First-principles data

CoCp2 adsorbed on bare Al(111) (intact molecule, surface coverage 0.91 nm^-2) was studied in r2SCAN+rVV10, where its shortest non-bonded adsorbate C to surface Al distance equals 3.20 Å, its largest Co-C bond length change upon adsorption equals -0.036 Å and its maximum adsorption-induced C–C bond length change equals 0.011 Å.